crystal, symmetry, theory, result
PtNiCuRu, Imm2, MACE-MPA-0 (machine-learned potential), shear modulus (Hill average) 77.88 GPa; Young's modulus (Hill average) 207.7 GPa; highest zone-centre vibration of the computed cell 217.9 cm⁻¹; energy of mixing from PtNiCu2 and PtNiRu2 in the P4mm structure 119.2 meV/atom; Poisson's ratio (Hill average) 0.334; longitudinal speed of sound in a polycrystal 4.865 km/s
ScBiSb2S3Te3, Pm, PET-OMAD-S+D3(BJ) (machine-learned potential), shear modulus (Hill average) 23.57 GPa; Young's modulus (Hill average) 59.10 GPa; highest zone-centre vibration of the computed cell 272.9 cm⁻¹; energy of mixing from Bi2Sb2S3Te3 and Sc2Sb2S3Te3 in the Pm structure -3.108 meV/atom; Poisson's ratio (Hill average) 0.254; longitudinal speed of sound in a polycrystal 3.380 km/s
Ag2HgSnS2Se2, Fmm2, DFT (LDA), shear modulus (Hill average) 15.45 GPa; Young's modulus (Hill average) 42.82 GPa; Poisson's ratio (Hill average) 0.386
KRuS3, R-3m, DFT-PBEsol, shear modulus (Hill average) 14.56 GPa; Young's modulus (Hill average) 37.93 GPa; elastic constant C11 98.62 GPa; elastic constant C12 53.07 GPa; elastic constant C13 12.30 GPa; elastic constant C33 24.11 GPa